Calculated properties

r²SCAN+rVV10 run on α-cristobalite SiO2(101) with 4.9 single silanols per nm², reaction O-InMe2* + MeNH2 → O-InMe(NHMe)* + CH4 (co-reactant's ligand exchange; following O-H* + InMe3 → O-InMe2* + CH4; the grafted In is bonded to one O and one OH of the surface), 1.63 nm² cell (remark: charges from the smooth valence density) finished: QTAIM charge on the reacting O atom at the transition state = -1.50 e, QTAIM charge on the reacting In atom at the transition state = 1.60 e, QTAIM charge on the reacting C atom at the transition state = -0.41 e, QTAIM charge on the reacting N atom at the transition state = -1.27 e